Computed values

ωB97M-V//ωB97X-D3(BJ) run on the gas-phase dissociation TaCl3(OiPr)2⁻ → TaCl2(OiPr)2 + Cl⁻ (remark: not checked against measurements) finished: dissociation energy at 0 K = 2.22 eV
ωB97M-V//ωB97X-D3(BJ) run on gas-phase dissociation Mg(iPr)2⁻ → Mg(iPr) + iPr⁻ (remark: not checked against measurements) finished: dissociation energy at 0 K = 2.56 eV
ωB97M-V//ωB97X-D3(BJ) run on gas-phase dissociation Pt(CO)2(PMe3)⁺ → Pt(CO)2 + PMe3⁺ (remark: not checked against measurements) finished: dissociation energy at 0 K = 2.27 eV
ωB97M-V//ωB97X-D3(BJ) run on gas-phase dissociation PH(NEtMe)2⁺ → P(NEtMe)2 + H⁺ (remark: not checked against measurements) finished: dissociation energy at 0 K = 9.45 eV
ωB97M-V//ωB97X-D3(BJ) run on the gas-phase dissociation ZrCl3(dmae)⁺ (rearranged) → ZrCl3⁺ + dmae, dmae: 2-dimethylaminoethoxo (remark: not checked against measurements) finished: dissociation energy at 0 K = 5.07 eV
ωB97M-V//ωB97X-D3(BJ) run on gas-phase dissociation Nb(NMe2)2⁺ → Nb(NMe2) + NMe2⁺ (rearranged) (remark: not checked against measurements) finished: dissociation energy at 0 K = 3.65 eV
ωB97M-V//ωB97X-D3(BJ) run on gas-phase dissociation Cu(nacnac)(OH2)⁻ (in loosely held pieces) → Cu(OH2) + nacnac⁻, nacnac: N,N'-dimethyl-2,4-pentanediiminato (remark: not checked against measurements; the ion is at best metastable; a dipole-bound anion wouldn't show in this basis) finished: dissociation energy at 0 K = 1.83 eV
ωB97M-V//ωB97X-D3(BJ) run on gas-phase dissociation Ti(tBu)(OMe)3⁺ → Ti(tBu)(OMe)2 + OCH3⁺ (rearranged) (remark: not checked against measurements) finished: dissociation energy at 0 K = 4.43 eV
ωB97M-V//ωB97X-D3(BJ) run on gas-phase dissociation Co(NH2)(cod)⁺ → Co(cod)⁺ + NH2, cod: 1,5-cyclooctadiene (remark: not checked against measurements) finished: dissociation energy at 0 K = 2.54 eV
ωB97M-V//ωB97X-D3(BJ) run on gas-phase dissociation SePhCl⁺ → SePh + Cl⁺ (remark: not checked against measurements) finished: dissociation energy at 0 K = 7.29 eV
ωB97M-V//ωB97X-D3(BJ) run on gas-phase dissociation Co(NH2)(iPr-amd)⁺ → Co(NH2) + iPr-amd⁺ (rearranged), iPr-amd: N,N'-diisopropylacetamidinato (remark: not checked against measurements; a ground state's spin is unsure; spin-contaminated) finished: dissociation energy at 0 K = 2.27 eV
ωB97M-V//ωB97X-D3(BJ) run on gas-phase dissociation Ti(SiH3)(NMe2)3⁻ → Ti(SiH3)(NMe2)2 + NMe2⁻ (remark: not checked against measurements) finished: dissociation energy at 0 K = 3.94 eV